## amorphous MoN, without spin
r²SCAN results
remark: not checked against measurements; a learned potential made the glass; rough, from one cell
bulk modulus: 240 GPa